Compound; Functional; Result
the reaction SiI2CH3* → SiICH3* + I* on Si-terminated C54-TiSi2(111); rev-vdW-DF2; "Si-I distance in the transition state (breaking bond) 3.30 Å; magnitude of the transition state's imaginary frequency (rigid slab) 27 cm-1; net Bader charge on the adsorbate in the transition state -0.48 e; zero-point correction to the forward barrier -0.02 eV"
reaction SiI* + H* → HI* + Si* on Ru/Si-terminated CsCl-type RuSi(110); rev-vdW-DF2; "Si-I distance in the transition state (breaking bond) 4.07 Å; I-H distance in the transition state (forming bond) 1.67 Å; magnitude of the transition state's imaginary frequency (rigid slab) 81 cm-1; net Bader charge on the adsorbate in the transition state 0.22 e; zero-point correction to the forward barrier -0.04 eV"
cleavage of iodine from surface-bound SiI2OCH3, with SiIOCH3 and I both staying adsorbed, on TaSi2(10-12) terminated by silicon; rev-vdW-DF2; "Si-I distance in the transition state (breaking bond) 2.96 Å; magnitude of the transition state's imaginary frequency (rigid slab) 32 cm-1; net Bader charge on the adsorbate in the transition state -0.55 e; zero-point correction to the forward barrier 0.00 eV"
surface reaction SiCl2I_ads → SiCl2_ads + I_ads on tetragonal MoSi2(110) terminated by both Mo and Si atoms; rev-vdW-DF2; "Si-I distance in the transition state (breaking bond) 3.62 Å; magnitude of the transition state's imaginary frequency (rigid slab) 3 cm-1; net Bader charge on the adsorbate in the transition state -0.50 e; zero-point correction to the forward barrier 0.00 eV"